Simulation summary

Formula & Space group & Case & Theory & Remark & Result \\
\hline
tetragonal SnAl$_{4}$Pt & No. 123 & - & HSE06 & - & lowest optical-branch frequency at the BZ center (negative for an imaginary mode) 80.79 cm⁻¹ \\
cubic IrFe$_{4}$Ti & No. 216 & - & r²SCAN & doubtful & lowest optical-branch frequency at the BZ center (negative for an imaginary mode) 113.7 cm⁻¹ \\
cubic Ga$_{3}$Y & No. 221 & ε$_{biax}$ = -1% in the (001) plane & r²SCAN & - & lowest optical-branch frequency at the BZ center (negative for an imaginary mode) 74.51 cm⁻¹ \\
monoclinic LuInGe$_{2}$O$_{7}$ & No. 12 & - & MACE-MPA-0 (machine-learned potential) & - & lowest optical-branch frequency at the BZ center (negative for an imaginary mode) 34.43 cm⁻¹ \\
orthorhombic FeHf$_{2}$Si & No. 59 & - & MACE-MPA-0 (machine-learned potential) & - & lowest optical-branch frequency at the BZ center (negative for an imaginary mode) 68.90 cm⁻¹ \\
tetragonal Ni$_{8}$N & No. 136 & - & r²SCAN & doubtful & lowest optical-branch frequency at the BZ center (negative for an imaginary mode) -50.04 cm⁻¹ \\
B5PN2Sb2 & Imm2 & - & PET-OMAD-S (machine-learned potential) & - & lowest optical-branch frequency at the BZ center (negative for an imaginary mode) -130.9 cm⁻¹ \\
Nb2V2C3 & C2/m & - & HSE06 & - & lowest optical-branch frequency at the BZ center (negative for an imaginary mode) 192.8 cm⁻¹ \\
hexagonal ZnCN$_{2}$ & No. 194 & - & HSE06 & - & lowest optical-branch frequency at the BZ center (negative for an imaginary mode) 40.70 cm⁻¹ \\
cubic PbCoIrMn & No. 216 & - & PBEsol & - & lowest optical-branch frequency at the BZ center (negative for an imaginary mode) 146.0 cm⁻¹ \\
hexagonal CoHf$_{6}$Te$_{2}$ & No. 189 & - & PET-OMat-S (machine-learned potential) & - & lowest optical-branch frequency at the BZ center (negative for an imaginary mode) 46.46 cm⁻¹ \\
monoclinic P$_{4}$SO$_{6}$ & No. 14 & at p = 2 GPa & r²SCAN+D3(BJ) & - & lowest optical-branch frequency at the BZ center (negative for an imaginary mode) 55.41 cm⁻¹ \\
monoclinic ZrZnCu$_{2}$Se$_{3}$Te & No. 8 & - & SevenNet-l3i5 (machine-learned potential) & - & lowest optical-branch frequency at the BZ center (negative for an imaginary mode) 57.78 cm⁻¹ \\
monoclinic BiAc$_{2}$Li$_{4}$Cs$_{2}$Sb$_{3}$ & No. 8 & - & PET-MAD-S 1.6 (machine-learned potential) & - & lowest optical-branch frequency at the BZ center (negative for an imaginary mode) 39.37 cm⁻¹ \\
Co2NiCu2 & R-3m & - & EAM (force field) & - & lowest optical-branch frequency at the BZ center (negative for an imaginary mode) 71.91 cm⁻¹ \\
Sr4In2Zn6Sn3Ge5 & Fmm2 & - & PET-MAD-S 1.6 (machine-learned potential) & - & lowest optical-branch frequency at the BZ center (negative for an imaginary mode) 32.97 cm⁻¹ \\
monoclinic FeVTa$_{4}$ & No. 12 & - & SevenNet-0 (machine-learned potential) & - & lowest optical-branch frequency at the BZ center (negative for an imaginary mode) 71.40 cm⁻¹ \\
trigonal ScLaO$_{3}$ & No. 156 & - & SevenNet-0 (machine-learned potential) & - & lowest optical-branch frequency at the BZ center (negative for an imaginary mode) 118.0 cm⁻¹ \\
L12 TiPd3 & Pm-3m & +1.2% biaxial strain in the (111) plane & PBEsol & - & lowest optical-branch frequency at the BZ center (negative for an imaginary mode) 133.8 cm⁻¹ \\
Eu2In6Cd & P-3m1 & - & r²SCAN & - & lowest optical-branch frequency at the BZ center (negative for an imaginary mode) 36.90 cm⁻¹ \\
tetragonal CoIrOs$_{4}$Si$_{2}$ & No. 115 & - & LDA & - & lowest optical-branch frequency at the BZ center (negative for an imaginary mode) 47.34 cm⁻¹ \\
rhombohedral Al$_{2}$ZnC & No. 166 & - & PBEsol & - & lowest optical-branch frequency at the BZ center (negative for an imaginary mode) 28.32 cm⁻¹ \\
BaSrZr2O6 & Pmm2 & - & PBEsol & - & lowest optical-branch frequency at the BZ center (negative for an imaginary mode) 47.43 cm⁻¹; average ε$_{∞}$ 4.768; directionally averaged long-wavelength refractive index 2.184 \\
triclinic CoFeEu$_{6}$C$_{8}$ & No. 2 & - & PET-OMat-S (machine-learned potential) & - & lowest optical-branch frequency at the BZ center (negative for an imaginary mode) -34.46 cm⁻¹ \\
orthorhombic MgSi$_{2}$O$_{5}$ & No. 63 & - & MACE-MPA-0 (machine-learned potential) & - & lowest optical-branch frequency at the BZ center (negative for an imaginary mode) 136.9 cm⁻¹ \\
monoclinic C$_{6}$H$_{5}$N$_{3}$OS & No. 4 & - & r²SCAN+D3(BJ) & - & lowest optical-branch frequency at the BZ center (negative for an imaginary mode) 39.63 cm⁻¹ \\
Sr8Sn3GeP8 & P1 & - & PET-OMat-S (machine-learned potential) & - & lowest optical-branch frequency at the BZ center (negative for an imaginary mode) 42.83 cm⁻¹ \\
TiRu6Si5 & Cmmm & - & MACE-MPA-0 (machine-learned potential) & - & lowest optical-branch frequency at the BZ center (negative for an imaginary mode) 108.3 cm⁻¹ \\
trigonal TiCuInCl$_{6}$ & No. 149 & - & PBEsol & - & lowest optical-branch frequency at the BZ center (negative for an imaginary mode) 26.71 cm⁻¹ \\
tetragonal NbCs$_{2}$Cl$_{4}$I$_{2}$ & No. 139 & - & PET-MAD-S 1.6 (machine-learned potential) & - & lowest optical-branch frequency at the BZ center (negative for an imaginary mode) 19.54 cm⁻¹ \\
Li2NaTa3O9 & P-3m1 & - & MACE-MPA-0 (machine-learned potential) & - & lowest optical-branch frequency at the BZ center (negative for an imaginary mode) -99.55 cm⁻¹ \\
Ti3V2N4 & C2/m & - & PET-MAD-S 1.6 (machine-learned potential) & - & lowest optical-branch frequency at the BZ center (negative for an imaginary mode) 189.4 cm⁻¹ \\